Computed values

HISS predicts that the complex formed by substitutional C and substitutional Pt (C_Si–Pt_Si) in diamond cubic Si (Fd-3m, cubic) (μ_tot(q = 0) = 0 μB, μ_tot(q = -1) = 1 μB) (remark: such values missed their lab check) has a reorganization energy in charge state 0, from the optimized geometry of charge state -1 of 0.12 eV, a Huang-Rhys parameter for charge state 0, from the relaxed geometry of charge state -1 of 5.5, an effective harmonic phonon energy of the q = 0 potential energy curve in the 0/-1 configuration coordinate diagram of 23 meV, a reorganization energy in charge state -1, from the optimized geometry of charge state 0 of 0.12 eV, a Huang-Rhys parameter for charge state -1, from the relaxed geometry of charge state 0 of 5.4 and an effective harmonic phonon energy of the q = -1 potential energy curve in the 0/-1 configuration coordinate diagram of 23 meV.
HSE gives the complex formed by B replacing Si and O replacing N (B_Si–O_N) in beta-Si3N4 (P6_3/m, hexagonal) (3-coordinate N site, mean N–Si bond length 1.73 Å, spin-only moments 0 μB (charge 0) and 1 μB (charge -1)) (remark: one charge is never the lowest (negative U); such values missed their lab check) a reorganization energy in charge state 0, from the optimized geometry of charge state -1 of 1.44 eV, a Huang-Rhys parameter for charge state 0, from the relaxed geometry of charge state -1 of 18, an effective harmonic phonon energy of the q = 0 potential energy curve in the 0/-1 configuration coordinate diagram of 74 meV, an effective harmonic phonon energy of the q = -1 potential energy curve in the 0/-1 configuration coordinate diagram of 64 meV and a PL band width W(0 K) for hole capture by the -1 state of 0.87 eV.
HISS gives N replacing O (N_O) in A-La2O3 (total magnetic moment 0 μB for q = +7 and 1 μB for q = +6, metastable configuration at q = +7) (remark: it has rearranged away from the named sites; a lower electronic state was found; one charge is never the lowest (negative U); an unsure charge correction; such values missed their lab check) a reorganization energy in charge state +7, from the optimized geometry of charge state +6 of 1.63 eV, a Huang-Rhys parameter for charge state +7, from the relaxed geometry of charge state +6 of 43, an effective harmonic phonon energy of the q = +7 potential energy curve in the +7/+6 configuration coordinate diagram of 34 meV, a reorganization energy in charge state +6, from the optimized geometry of charge state +7 of 1.72 eV, a Huang-Rhys parameter for charge state +6, from the relaxed geometry of charge state +7 of 44 and an effective harmonic phonon energy of the q = +6 potential energy curve in the +7/+6 configuration coordinate diagram of 36 meV.
DD-r²SCAN predicts that the complex formed by a missing Hf atom and a H interstitial (V_Hf–H_i) in baddeleyite-type HfO2 (μ_tot(q = -2) = 1 μB, μ_tot(q = -3) = 0 μB) (remark: one charge is never the lowest (negative U); such values missed their lab check) has a reorganization energy in charge state -2, from the optimized geometry of charge state -3 of 1.36 eV, a Huang-Rhys parameter for charge state -2, from the relaxed geometry of charge state -3 of 36, an effective harmonic phonon energy of the q = -2 potential energy curve in the -2/-3 configuration coordinate diagram of 33 meV, a reorganization energy in charge state -3, from the optimized geometry of charge state -2 of 1.72 eV, a Huang-Rhys parameter for charge state -3, from the relaxed geometry of charge state -2 of 45 and an effective harmonic phonon energy of the q = -3 potential energy curve in the -2/-3 configuration coordinate diagram of 35 meV.
r²SCAN gives the complex formed by B replacing C and a missing C atom (B_C–V_C) in 4H-SiC (both defects at cubic (k) sites of the C sublattice, net magnetic moment 1 μB when the charge is 0 and 0 μB when it is -1) (remark: such values missed their lab check) a reorganization energy in charge state 0, from the optimized geometry of charge state -1 of 0.65 eV, a Huang-Rhys parameter for charge state 0, from the relaxed geometry of charge state -1 of 16, an effective harmonic phonon energy of the q = 0 potential energy curve in the 0/-1 configuration coordinate diagram of 37 meV, a reorganization energy in charge state -1, from the optimized geometry of charge state 0 of 0.65 eV, a Huang-Rhys parameter for charge state -1, from the relaxed geometry of charge state 0 of 15 and an effective harmonic phonon energy of the q = -1 potential energy curve in the 0/-1 configuration coordinate diagram of 40 meV.
HSE gives the complex formed by C replacing O and a H interstitial (C_O–H_i) in alpha-Al2O3 (R-3c, rhombohedral) (total magnetic moment 0 μB for q = +3 and 1 μB for q = +2, metastable configuration at q = +2) (remark: it has rearranged away from the named sites; one charge is never the lowest (negative U); such values missed their lab check) a reorganization energy in charge state +3, from the optimized geometry of charge state +2 of 3.05 eV and a reorganization energy in charge state +2, from the optimized geometry of charge state +3 of 4.10 eV.
r²SCAN gives the complex formed by S replacing O and Zr replacing Si (S_O–Zr_Si) in α-quartz SiO2 (total magnetic moment 1 μB for q = +3 and 0 μB for q = +2, metastable configuration at q = +3) (remark: it has rearranged away from the named sites; an unsure charge correction; one charge would lose its carrier to a band; from an extrapolated curve; such values missed their lab check) a reorganization energy in charge state +3, from the optimized geometry of charge state +2 of 1.09 eV and a Huang-Rhys parameter for charge state +3, from the relaxed geometry of charge state +2 of 33.
HSE gives Ru replacing Zn (Ru_Zn) in wurtzite ZnO (P6_3mc, hexagonal) (μ_tot(q = +3) = 1 μB, μ_tot(q = +2) = 0 μB) (remark: such values missed their lab check) a reorganization energy in charge state +3, from the optimized geometry of charge state +2 of 0.77 eV, a Huang-Rhys parameter for charge state +3, from the relaxed geometry of charge state +2 of 22, an effective harmonic phonon energy of the q = +3 potential energy curve in the +3/+2 configuration coordinate diagram of 30 meV, a reorganization energy in charge state +2, from the optimized geometry of charge state +3 of 0.86 eV, a Huang-Rhys parameter for charge state +2, from the relaxed geometry of charge state +3 of 23 and an effective harmonic phonon energy of the q = +2 potential energy curve in the +3/+2 configuration coordinate diagram of 32 meV.
r²SCAN predicts that the complex formed by C replacing O and a H interstitial (C_O–H_i) in ordered Hf0.5Zr0.5O2 (Pc, monoclinic) (O site, 2 Hf + 1 Zr neighbours at a mean 2.11 Å, net moment 1 μB at charge +2 and 0 μB at charge +1, metastable form at charge +1) (remark: it has rearranged away from the named sites; one charge is never the lowest (negative U); such values missed their lab check) has a reorganization energy in charge state +2, from the optimized geometry of charge state +1 of 1.03 eV, a Huang-Rhys parameter for charge state +2, from the relaxed geometry of charge state +1 of 22, an effective harmonic phonon energy of the q = +2 potential energy curve in the +2/+1 configuration coordinate diagram of 41 meV, a reorganization energy in charge state +1, from the optimized geometry of charge state +2 of 1.04 eV, a Huang-Rhys parameter for charge state +1, from the relaxed geometry of charge state +2 of 24 and an effective harmonic phonon energy of the q = +1 potential energy curve in the +2/+1 configuration coordinate diagram of 37 meV.
HISS predicts that Ir replacing Zr (Ir_Zr) in monoclinic ZrO2 (μ_tot(q = +1) = 2 μB, μ_tot(q = 0) = 1 μB) (remark: the spin is unsure; such values missed their lab check) has a reorganization energy in charge state +1, from the optimized geometry of charge state 0 of 0.92 eV, a Huang-Rhys parameter for charge state +1, from the relaxed geometry of charge state 0 of 17, an effective harmonic phonon energy of the q = +1 potential energy curve in the +1/0 configuration coordinate diagram of 48 meV, a reorganization energy in charge state 0, from the optimized geometry of charge state +1 of 0.95 eV, a Huang-Rhys parameter for charge state 0, from the relaxed geometry of charge state +1 of 18 and an effective harmonic phonon energy of the q = 0 potential energy curve in the +1/0 configuration coordinate diagram of 47 meV.
HSE predicts that the complex formed by N replacing O and Si replacing Ga (N_O–Si_Ga) in indium gallium zinc oxide InGaZnO4 (P2/m, monoclinic) (ordered-cation model, O site with local environment Ga×2, Zn×2, mean 2.03 Å, N↑ − N↓ equivalent to 1 μB at q = +3 and 0 μB at q = +2) (remark: the pair isn't bound at some charges; from an extrapolated curve; such values missed their lab check) has a reorganization energy in charge state +3, from the optimized geometry of charge state +2 of 1.54 eV and a Huang-Rhys parameter for charge state +3, from the relaxed geometry of charge state +2 of 48.
DD-r²SCAN predicts that Se replacing O (Se_O) in bixbyite In2O3 (μ_tot(q = +4) = 0 μB, μ_tot(q = +3) = 1 μB) (remark: it has rearranged away from the named sites; one charge is never the lowest (negative U); from an extrapolated curve; such values missed their lab check) has a reorganization energy in charge state +3, from the optimized geometry of charge state +4 of 1.85 eV and a Huang-Rhys parameter for charge state +3, from the relaxed geometry of charge state +4 of 75.
HSE gives Fe replacing Hf (Fe_Hf) in zircon-type HfSiO4 (μ_tot(q = 0) = 6 μB, μ_tot(q = -1) = 5 μB) (remark: the spin is unsure; from an extrapolated curve; such values missed their lab check) a reorganization energy in charge state 0, from the optimized geometry of charge state -1 of 0.92 eV and a Huang-Rhys parameter for charge state 0, from the relaxed geometry of charge state -1 of 24.
DD-r²SCAN gives Br on O's site in beta-Ga2O3 (C2/m) (on the O site with 3 Ga neighbours at a mean 1.91 Å, net spin 0 μB at charge +3 and 1 μB at charge +2) (remark: one charge is never the lowest (negative U); from an extrapolated curve; such values missed their lab check) a reorganization energy in charge state +3, from the optimized geometry of charge state +2 of 2.68 eV.
r²SCAN predicts that the complex formed by substitutional Al and a H interstitial (Al_C–H_i) in diamond (C) (μ_tot(q = 0) = 0 μB, μ_tot(q = -1) = 1 μB) (remark: the pair isn't bound at some charges; from an extrapolated curve; such values missed their lab check) has a reorganization energy in charge state -1, from the optimized geometry of charge state 0 of 2.46 eV.
DD-r²SCAN predicts that Fe replacing Ti (Fe_Ti) in rutile TiO2 (P4_2/mnm, tetragonal) (μ_tot(q = -1) = 5 μB, μ_tot(q = -2) = 4 μB) (remark: depends on the cell's size; from an extrapolated curve; such values missed their lab check) has a reorganization energy in charge state -2, from the optimized geometry of charge state -1 of 0.76 eV and a Huang-Rhys parameter for charge state -2, from the relaxed geometry of charge state -1 of 19.
DD-r²SCAN gives P replacing N (P_N) in w-AlN (total magnetic moment 0 μB for q = +2 and 1 μB for q = +1, metastable configuration at q = +2) (remark: a lower electronic state was found; such values missed their lab check) a reorganization energy in charge state +2, from the optimized geometry of charge state +1 of 1.14 eV and a reorganization energy in charge state +1, from the optimized geometry of charge state +2 of 3.33 eV.